Computed values

PtTe (space group Cmcm) was studied in r2SCAN+SOC, where its N(E) within ~0.2 eV of EF equals 0.422 states/eV per atom and its ⟨vF⟩ equals 7.847 10⁵ m/s.
Within GGA-PBEsol, ordered AlAs0.75Sb0.25 (space group Pmm2) (under 6 GPa) (remark: without LO-TO splitting) is found to have an ω_max(Γ) of 399 cm⁻¹.
ordered CaS0.25Se0.75 (space group Cmmm) ((001) biaxial strain, ε = -3.6%) was studied in r²SCAN, where its E_strained − E_unstrained equals 25.21 meV/atom and its average in-plane normal stress (+ tensile, − compressive) equals -4.675 GPa.
NaScCdCl6 (space group P3) was studied in SevenNet-l3i5 (machine-learned potential) (remark: without LO-TO splitting), where its ω_max(Γ) equals 291 cm⁻¹.
Within r²SCAN, In5N4P (space group R3m) is found to have a lowest zone-center optical phonon frequency (negative if imaginary) of 39.18 cm⁻¹.
Within HSE, SrN2 (space group C2/c) (remark: without LO-TO splitting) is found to have an ω_max(Γ) of 1659 cm⁻¹.
TiNb5 (space group Cmmm) was studied in HSE03 (remark: without LO-TO splitting), where its ω_max(Γ) equals 223 cm⁻¹.
B2 PdAl ((001) biaxial strain, ε = +2.4%) was studied in DFT-LDA, where its N(E) within ~0.2 eV of EF equals 0.321 states/eV per atom and its ⟨vF⟩ equals 10.25 10⁵ m/s.